DFT results

compound  system  functional  height of the hafnium atom over the uppermost atoms of the pristine surface [angstrom]  Hf displacement from the ideal lattice site [angstrom]  d_min(Hf–N) [angstrom]  d_min(Hf–Ti) [angstrom]  Hf Bader charge [e]  largest shift in a host atom's position [angstrom]
Hf on one N site 4.3 Å below the TiN(100) surface  Hf relaxes off the site  rev-vdW-DF2  -3.40  1.23  2.10  2.24  0.60  0.84